Computed values

Cu2MgHfO4 (space group Pnnm) by r²SCAN -> E_form -2.30 eV/atom
WSeS (space group Cm) by the study of doping limits (r2SCAN+rVV10, against HSE06's band edges) -> p-type doping limit above the VBM -1.73 eV, EC − EF at the n-type doping limit -0.90 eV
NbNi8 (space group I4/mmm), (301) surface by GGA-PBEsol -> surface formation energy 2.42 J/m2
Mn6VSi11O30 (space group P1) by r2SCAN+U -> K0 141 GPa
NaLaVO4 (space group P4/nmm) by r²SCAN -> magnetization M 0.00 Bohr magnetons per atom
Al7RhO12 (space group P-1) by HSE06 -> ρ_calc 4.18 g/cm³, formation energy with respect to competing phases 31 meV atom⁻¹
Pb2BeSi2O7 (space group C2/c) by r²SCAN -> elastic shear modulus 47 GPa, E-modulus 119 GPa
Na2MnPt9Si5 (space group C2) by r²SCAN -> elastic shear modulus 37 GPa, E-modulus 101 GPa
β-V2O5 by r2SCAN+U+rVV10 -> E_form -2.26 eV/atom; vs lab value: V2O5 (Pmmn): formation enthalpy -373 kcal/mol (298 K)
NaPrTe2 (space group R-3m) by HSE06 (remark: 4f levels left out) -> calculated smallest direct band-gap energy Eg,dir 2.71 eV, calculated band gap with SOC 1.43 eV
NaBiS2 (space group Fdd2) by HSE06 with spin-orbit coupling -> difference between the direct and fundamental band gaps (HSE06+SOC) 0.06 eV, HSE06 band gap reduction due to spin-orbit coupling 0.70 eV
Ga18Al17Ge2As35 (space group P1) by r²SCAN -> E_form -0.51 eV/atom
HfNiB (space group Pnma) by r²SCAN -> elastic shear modulus 125 GPa, E-modulus 313 GPa
chalcopyrite InGaSb2 by r2SCAN+rVV10 -> calculated VBM–CBM gap 0.28 eV; vs lab value: Ga0.5In0.5Sb (alloy, F-43m): band gap 0.34 eV
Gd6Y6Mg3Al10Si6O48 (space group R-3) by HSE06 -> calculated smallest direct band-gap energy Eg,dir 5.56 eV
Rb4SrCl6 (space group R-3c) by r2SCAN+rVV10 -> volume 33.0 Å³ per atom